Crystal; Space group; System; Method; Result
BiSc3Te2; R-3m; -; DFT-r2SCAN; formation energy -1.2 eV per atom
beryllium tin phosphide BeSnP₂; I4̄2d; temperature: 300; DFT-PBEsol; "lattice thermal conductivity in its best direction at 300 K by the Boltzmann equation in PBEsol 32.03 W/(m K); mean lattice thermal conductivity with one isotope of each element at 300 K by the Boltzmann equation in PBEsol 35.53 W/(m K); share of the heat-carrying phonons' scattering that is by four-phonon collisions at 300 K by the Boltzmann equation in PBEsol 7.2 %; free path beyond which half of the heat is carried at 300 K by the Boltzmann equation in PBEsol 425.6 nm; lattice thermal conductivity along a at 300 K by the Boltzmann equation in PBEsol 32.03 W/(m K); lattice thermal conductivity along b at 300 K by the Boltzmann equation in PBEsol 32.03 W/(m K)"
AsTe₃; R3̄m; (101̄4) face; r2SCAN+rVV10; surface energy 0.3 J/m²
cesium bismuth oxide Cs₂Bi₂O₅; P1; -; DFT-HSE06; calculated band gap 3.4 eV
Zn₂GaO₂N; Cmc2₁; -; DFT-HSE06; formation energy -1.2 eV per atom
CaMg4Au2; P42/mnm; (111) surface; DFT-r2SCAN; work function 3.3 eV
lanthanum silver tin selenide La₃AgSnSe₇; P6₃; -; perturbation theory (r2SCAN); electronic permittivity, as AMSET was given it 8.1
Cd5Te4S; R3m; -; r2SCAN+rVV10; "density 5.62 g/cm³; energy above competing phases 32 meV/atom; cohesive energy 2.50 eV/atom"